Simulation summary

Calculations on Au_i in amorphous As₂Se₃ (q = -1 e, Fermi level in mid-gap, arithmetic mean over the global-minimum sites of the cells) with r2SCAN (remark: not checked against measurements; a learned potential made the glass; the guest binds to a flaw of the glass in some cells) yield an E_sol (ref. bulk Au) of 0.05 eV and a solution energy with a gas-phase Au atom as reference of -3.37 eV.
With r2SCAN, we obtain for Sb_i in amorphous SiO₂ (q = -1 e, Fermi level in mid-gap, arithmetic mean over the global-minimum sites of the cells) (remark: not checked against measurements; a learned potential made the glass) an E_sol (ref. bulk Sb) of 4.43 eV and a solution energy with a gas-phase Sb atom as reference of 1.89 eV.
With r2SCAN, we obtain for a Cu interstitial defect (Cuᵢ) in Ti in P6₃/mmc (remark: not checked against measurements; it pushes an atom of Ti off its site) a dissolution energy of Cu, referenced to bulk Cu of 1.95 eV.
Calculations on an excess Cs atom dissolved in fluorosilicate glass (SiOF) at 7% F (q = +1 e, Fermi level in mid-gap, arithmetic mean over the global-minimum sites of the cells) with DD-PBE0 on r2SCAN geometries (remark: not checked against measurements; the glass is a bond-switching model) yield a solution energy with a gas-phase Cs atom as reference of -4.02 eV.
With rev-vdW-DF2 on r2SCAN+rVV10 geometries, we obtain for one N2 molecule in a-SiOCN (11 at.% H, Si₄₀O₄₀N₁₈C₁₀H₁₄ supercell) (lowest-energy solute site in one amorphous cell, centred 2.78 Å from the nearest atom of the solute-free host, minimum solute–host separation r(N–H) = 2.70 Å) (remark: not checked against measurements; the glass is a bond-switching model; for the intact gas, which may also react with the glass) a dissolution energy (referenced to the free gas, negative if favorable) of -0.25 eV.
With RPBE on r2SCAN geometries, we obtain for Pt on Ti's site in Ti2N in P42/mnm (rich limits set by the pure elements or spontaneous vacancies, ignoring other compounds) (remark: not checked against measurements) a Pt impurity formation energy in the Ti-rich limit, referenced to bulk Pt of 2.63 eV and a Pt impurity formation energy in the N-rich limit, referenced to bulk Pt of 0.86 eV.
Calculations on an interstitial Cd solute atom in organically modified silicate glass (SiCOH) with two methyl groups to every three Si (q = +2 e, Fermi level in mid-gap, arithmetic mean over the global-minimum sites of the cells) with r2SCAN (remark: not checked against measurements; the glass is a bond-switching model) yield an E_sol (ref. bulk Cd) of 3.52 eV and a solution energy with a gas-phase Cd atom as reference of 2.45 eV.
With PBE0-D3(BJ) on r2SCAN+rVV10 geometries, we obtain for one Ar atom in Si₃₀B₈O₇₂ model of borosilicate glass with four B for every 15 Si (lowest-energy solute site in one amorphous cell, centred 3.57 Å from the nearest atom of the solute-free host, minimum solute–host separation r(Ar–O) = 3.58 Å) (remark: not checked against measurements; the glass is a bond-switching model) a dissolution energy (referenced to the free gas, negative if favorable) of -0.27 eV.
Calculations on substitutional Ni on the Ti site (Ni_{Ti}) in TiB₂ in P6/mmm with PBEsol on r2SCAN geometries (remark: not checked against measurements; may not be converged with the cell's size) yield a Ni impurity formation energy, referenced to bulk Ni and bulk Ti of 4.69 eV.
Calculations on a Cu interstitial defect (Cuᵢ) in NbC in Fm3̄m with PBEsol on r2SCAN geometries (remark: not checked against measurements; the ideal crystal is unstable in this method) yield a dissolution energy of Cu, referenced to bulk Cu of 5.53 eV.
Calculations on Cu on Nb's site in NbN in P-6m2 (rich limits set by the pure elements or spontaneous vacancies, ignoring other compounds) with r2SCAN (remark: not checked against measurements) yield a Cu impurity formation energy in the Nb-rich limit, referenced to bulk Cu of 4.15 eV and a Cu impurity formation energy in the N-rich limit, referenced to bulk Cu of 1.49 eV.
Calculations on one CH4 molecule in a-Si:H (10% H, H₁₂Si₁₀₈ cell) (lowest-energy solute site in one amorphous cell, centred 2.86 Å from the nearest atom of the solute-free host, minimum solute–host separation r(H–Si) = 2.41 Å) with r2SCAN on r2SCAN+rVV10 geometries (remark: not checked against measurements; a learned potential made the glass) yield a dissolution energy (referenced to the free gas, negative if favorable) of 1.03 eV.
With rev-vdW-DF2 on r2SCAN+rVV10 geometries, we obtain for one Kr atom in porous methylated silica glass (SiCOH) containing two CH3 groups per three Si (modeled by Si₂₇C₁₈O₄₅H₅₄) (lowest-energy solute site in one amorphous cell, centred 3.15 Å from the nearest atom of the solute-free host, minimum solute–host separation r(Kr–H) = 3.21 Å) (remark: not checked against measurements; the glass is a bond-switching model) a dissolution energy (referenced to the free gas, negative if favorable) of -0.25 eV.
With RPBE on r2SCAN geometries, we obtain for In_i in amorphous Ru₅₀Ta₅₀ (relaxed from the largest voids, site-averaged) (remark: not checked against measurements; a learned potential made the glass) an E_sol (ref. bulk In) of 1.11 eV.
With RPBE on r2SCAN geometries, we obtain for substitutional Mo on the Al site (Mo_{Al}) in TiAl₃ in I4/mmm (most stable of the symmetry-inequivalent sites) (remark: not checked against measurements) a Mo impurity formation energy, referenced to bulk Mo and bulk Al of 0.91 eV.
With PBEsol on r2SCAN geometries, we obtain for Cu_i in amorphous Ru₅₀Ta₅₀ (relaxed from the largest voids, site-averaged) (remark: not checked against measurements; a learned potential made the glass) an E_sol (ref. bulk Cu) of 0.35 eV and a formation energy of the saddle-point configuration of the lowest-barrier hop, with μ_Cu = E(bulk Cu) of 1.50 eV.